{"compound": "interstitial O at the asymmetric 48.9° Σ51 (1 -4 0)/(-10 -2 7) grain boundary in bcc Mo", "system": "site at rank 3 of 121 in descending stability according to a machine-learned interatomic potential, solute atoms per area 0.81 nm⁻²", "method": "r2SCAN", "remark": "not checked against measurements; the solute changed the boundary's structure", "segregation energy from its most stable site in bulk Mo (negative if bound) [eV]": -2.77}